formula; symmetry; theory; density of states within about 0.2 eV of the Fermi energy [states/eV per atom]
C3HfNbV; P3m1; r2SCAN meta-GGA; 0.276